Simulation summary

We ran PBEsol on TiBiRu2O6 [R3] (remark: doubtful: the cell and its end members may not have kept one structure) and found that its energy of mixing ΔE<sub>mix</sub> (reference states: BiRuO<sub>3</sub> and TiRuO<sub>3</sub>, both in space group R3c) is 108.2 meV atom⁻¹.